Computed values

| crystal | symmetry | case | functional | remark | result |
|---|---|---|---|---|---|
| layer of Si adatoms on the (111) surface of Rh | - | in-plane cell area 1.01 nm² | rev-vdW-DF2 | - | integral formation energy per adsorbate at 1.0 nm⁻², SiH4(g)/H2(g) references -1.49 eV; integral formation energy per adsorbate at 4.0 nm⁻², SiH4(g)/H2(g) references -1.46 eV; integral formation energy per adsorbate at 6.0 nm⁻², SiH4(g)/H2(g) references -1.43 eV; integral formation energy per adsorbate at 7.9 nm⁻², SiH4(g)/H2(g) references -1.41 eV; integral formation energy per adsorbate at 9.9 nm⁻², SiH4(g)/H2(g) references -1.34 eV; integral formation energy per adsorbate at 11.9 nm⁻², SiH4(g)/H2(g) references -1.21 eV |
| alpha-GaN | - | manganese–hydrogen defect pair (Mn_Ga–H_i), charge +1, Cs symmetry, local vibrational mode: the highest of 4, mainly a stretch of N-H | r2SCAN meta-GGA | - | mode kinetic energy fraction on the defect H 0.94; squared amplitude of the normalised mass-weighted eigenvector on one N atom at a distance of 1.02 Å from the defect H 0.06; angle between the c axis and the displacement of the defect H atom 3 deg |
| polar orthorhombic HfO2 | Pca21 | substitutional nitrogen on the oxygen site (N_O), charge +2, spin 1/2, on the O site with 3 Hf at a mean 2.10 Å, about C1 symmetry, nucleus: Hf with 7 O at 2.03 to 2.42 Å, 3.22 Å from the atom with the most spin | PBEsol on HSE06 geometries | the electron may be partly the host's own; the isotropic part lacks core polarization | ¹⁷⁷Hf Fermi contact hyperfine interaction 20.8 MHz; b(¹⁷⁷Hf) in A∥ = a + 2b 2.57 MHz |
| Al3Pt2 | P-3m1 | off-center Cl on the Pt site | r2SCAN meta-GGA | not checked against measurements | formation energy above that of the most favorable Cl site, at the Pt-rich extreme where the formation energy of a native defect falls to zero 0.56 eV; formation energy above that of the most favorable Cl site, at the Al-rich extreme where the formation energy of a native defect falls to zero 0.00 eV; relative formation energy of Cl (most stable site = 0) at chemical potentials midway between the two limits 0.00 eV |
| amorphous indium gallium oxide with an atomic In:Ga ratio of 1:5 | - | O atom (bonded to 2 In and 2 Ga; 3.34 Å from the defect) at interstitial H (charge -1; as a hydroxyl; nearest metals Ga at 2.5 Å, In at 2.5 Å, Ga at 2.5 Å, Ga at 2.8 Å and In at 2.9 Å) | HSE06 on r2SCAN geometries | such values missed their lab check; a learned potential made the glass; metals trap two of the electrons, and in HSE06 such forms are almost never as stable as charge +1 | ¹⁷O quadrupole coupling constant (C_Q) -4.54 MHz |
| Cr_Al at the 180° (10-10) domain wall in wurtzite AlN | - | IDB* (zigzag) domain wall, total defect charge q = 0, one per 93 Å² of wall area | r2SCAN+rVV10 | - | shortest bond length of Cr at its most favourable position at the domain wall 1.95 Å; Bader charge on Cr at the lowest-energy domain-wall site 1.58 e; magnetic moment of Cr (at its best place at the wall) 2.61 μB; shortest Cr bond length in the preferred domain 1.95 Å; AIM charge of Cr (Bader partitioning) in the domain of lowest energy 1.59 e; magnetic moment of Cr (in its preferred domain) 2.60 μB |
| the gas-phase ion-pair formation e⁻ + Zr(CF3)(OMe)3 → Zr(CF3)(OMe)2⁺ (rearranged) + OCH3⁻ + e⁻ | - | - | r2SCAN-D4//ωB97X-D3(BJ) | not checked against measurements | thermochemical onset at 0 K 8.52 eV |
| ZrO2 | Pca21 | substitutional gallium on the zirconium site (Ga_Zr) | HSE06 hybrid DFT | this charge state isn't settled | nearest-neighbour Ga–O distance, charge state +1 1.86 Å; Δr(Ga) from the lattice site, q = +1 0.40 Å; nearest-neighbour Ga–O distance, charge state -1 1.95 Å; Δr(Ga) from the lattice site, q = -1 0.20 Å; nearest-neighbour Ga–O distance, charge state -3 2.15 Å; Δr(Ga) from the lattice site, q = -3 0.16 Å |
| aqueous-phase ligand exchange [Ni(H2O)6]²⁺ + C2H2N3⁻ → [Ni(C2H2N3)(H2O)5]⁺ + H2O | - | ligand, in any protonation state: 1,2,4-triazole | PBE0-D3(BJ)/SMD//B3LYP-D4 with 12 explicit outer waters | the same calculation in ωB97M-V/SMD missed its lab check; the method's mean absolute error on like measurements is 2.2 log units | log10 of the stability constant at 25 °C 9.2 |
| monoclinic ZrO2(010) slab contacted on both sides by TiN(001), with a surplus of 5.5 O atoms nm⁻² | - | interstitial O (2.4 Å into the electrode from the electrode's outer plane; nearest its centre are O at 0.0 Å, Ti at 2.1 Å and Ti at 2.2 Å) in a stack | PBEsol on r2SCAN geometries | atoms' shifts narrowly missed their lab check; one small model of the interface; includes a wider rearrangement of the stack; atoms move off their sites | initial-state Ti 2p binding energy shift due to the defect, for a single atom 2.1 Å from the defect centre 0.11 eV; mean defect-induced chemical shift of the titanium 2p binding energy (initial state, 4 atoms at 2.2 Å from the defect centre) 0.10 eV; initial-state N 1s binding energy shift due to the defect, for a single atom 2.7 Å from the defect centre 0.11 eV; defect-induced N 1s core-level binding energy shift (initial-state approximation, mean of 3 atoms at 2.9 Å from the defect centre, lower-valued of 2 groups there) -0.06 eV; defect-induced initial-state N 1s binding-energy shift averaged over 2 atoms 2.9 Å from the defect center (higher-valued of 2 site types at that distance) 0.01 eV; initial-state ΔBE(N 1s) due to the defect (single atom, lower ΔBE of 2 site types 3.0 Å from defect center) -0.12 eV |
| gas-phase dissociative ionization e⁻ + MoCp2Me → MoCp2⁺ + CH3 + 2 e⁻ | - | - | B2GP-PLYP-D3(BJ)//ωB97X-D3(BJ) | not checked against measurements | thermochemical onset at 0 K 7.81 eV |
| t-ZrO2:Ga (P42/nmc) with 12.5% Ga on the cation sublattice and 3.12% charge-compensating V_O on the O sublattice | - | lattice-matched to the polar phase's (111) plane under +2% biaxial strain, own minimum-energy orientation, cation disorder from a single Zr28Ga4O62 SQS | DFT (PBEsol) | not checked against measurements; the tetragonal cell is distorted, and is tetragonal only on average | average ion-clamped dielectric constant ε_∞ 5.32 |